Calculations on v_Nb migration in NbN (space group No. 187) (self-diffusion) with optB86b-vdW on r2SCAN geometries (remark: not checked against measurements; activation energies built on it missed their lab check) yield a 3D migration barrier of 3.11 eV.
With HSE06 on r2SCAN geometries, we obtain for an In atom (bonded to 5 O; 3.76 Å from the defect) at an O vacancy holding one H (charge -1; as H on metal; the missing O was bonded to 3 In and 1 Ga; nearest metals In at 2.0 Å, Ga at 2.1 Å, In at 2.5 Å, In at 3.3 Å and In at 3.6 Å) in amorphous indium gallium oxide with an atomic In:Ga ratio of 3:1 (remark: such values missed their lab check, which had only other elements; a learned potential made the glass; it may ionize in a larger cell; metals trap two of the electrons, and in HSE06 such forms are almost never as stable as charge +1; includes a lasting rearrangement of the glass) a ¹¹⁵In nuclear quadrupole coupling constant (C_Q) of 302 MHz.
Calculations on the reaction HCOOH* + I* → HCOO* + HI* on Mo(110) with rev-vdW-DF2 (remark: this method missed its lab check) yield an activation barrier from reactants adsorbed at infinite separation of 1.30 eV.
With ωB97M-V without VV10//ωB97X-D3(BJ), we obtain for gaseous AsOCl3 (name: trichlorooxoarsenic) (remark: not checked against measurements) a mean static electronic polarisability of 11.3 Å^3.
With optB88-vdW//rev-vdW-DF2, we obtain for the reaction NbF5(g) + Si2Cl6(g) + 11/2 H2(g) → NbSi2(s) + 6 HCl(g) + 5 HF(g) (remark: this method missed its lab check, putting depositions too far uphill) a reaction energy (electronic) of 8.38 eV, a Gibbs reaction energy at 200 °C, all gases at 1 bar each of 6.20 eV, a Gibbs reaction energy at 300 °C, all gases at 1 bar each of 5.69 eV and a Gibbs reaction energy at 400 °C, all gases at 1 bar each of 5.19 eV.
Calculations on an O atom (bonded to 2 Ga and 1 Zn at 1.81 to 1.97 Å) in InGaZnO4 quenched into the amorphous state at 270 K ps⁻¹ (defect-free, quenched sample 8) with DFT (r2SCAN) (remark: such values missed their lab check; a learned potential made the glass) yield a ¹⁷O quadrupole coupling C_Q (eQV_zz/h) of 5.07 MHz and a quadrupole asymmetry parameter η of 0.14.
Calculations on LuNi2 Laves phase (space group No. 227) (r2SCAN structure) with DFT-PBEsol yield a ballistic conductance per unit area across the (001) plane of 0.458 ×10¹⁵ S/m², a ballistic conductance per unit area across the (110) plane of 0.479 ×10¹⁵ S/m² and a ballistic conductance per unit area across the (111) plane of 0.490 ×10¹⁵ S/m².
With ωB97M-V/SMD//B3LYP-D4, we obtain for the intermediate in the aqueous cleavage of the Si-H bond of Si(OSiH3)3-H (a cluster model of silicon's native oxide) by HF with H3O⁺ (3 further explicit waters, etchant at 1 mol/L, its parts already together, associative path; at this point: adduct) a bond order (Wiberg) of the Si–H linkage to the departing fragment of 0.82, an IAO-derived charge of the silicon center of 1.66 e, a leaving H atom charge (IAO) of -0.23 e and a Si-F WBO (newly formed bond) of 0.46.
With ωB97M-V//ωB97X-D3(BJ), we obtain for the gas-phase dissociative electron attachment e⁻ + IrH(chd) → Ir(chd) + H⁻ (chd: 1,3-cyclohexadiene) (remark: not checked against measurements) a thermochemical onset at 0 K of 3.05 eV.
Calculations on tricarbonyl(2,3-dimethylbutadiene)ruthenium adsorbed on a full inhibitor layer of acetic acid (bound by AcOH + OH* → C2H3O2* + H2O; 3.4 per nm²) on a-SiO2 with an OH site density of 4.1 sites/nm² (1.45 nm² cell) with optB88-vdW//r2SCAN+rVV10 (remark: not checked against measurements; one patch of a glass that a learned potential made; the slab has a lower form) yield a molecular adsorption energy, E(surface + molecule) − E(surface) − E(molecule) of -0.97 eV.
With DFT-PBEsol, we obtain for NaPd3H2 (space group Cmmm) (r2SCAN structure, axes c < a < b) a ballistic conductance per unit area across the (111) plane of 0.597 ×10¹⁵ S/m².
With HSE06 (relaxed in HSE06), we obtain for interstitial H in amorphous Ga-Zn oxide (Ga:Zn = 2:1) (168-atom sample no. 8) (remark: a learned potential made the glass; not checked against measurements; the RPA puts such levels lower in energy) a (+1/-1) CTL below the CBM (minimum-energy site for each charge, hydridic H only at -1) of -0.07 eV and a +1/-1 transition level depth below the conduction band edge, from the global-minimum site of each charge state of -0.01 eV.